Simulation summary

Q: What does RPBE//r²SCAN+rVV10 give for the reaction Pt(MeCp)Me3 → C9H15Pt* + H* (dissociative adsorption) on (0001)-oriented Ru surface carrying 25% of a monolayer of O in hcp hollows with 2×2 ordering (slab model with a 1.01 nm² lateral cell) (remark: not checked against measurements)?
A: The adsorption energy before reaction (negative if bound) is 0.36 eV, the reaction energy (from the separated reactants to the product) is 1.74 eV and the reaction energy (from the separated reactants to the product, at the best site found) is 1.27 eV.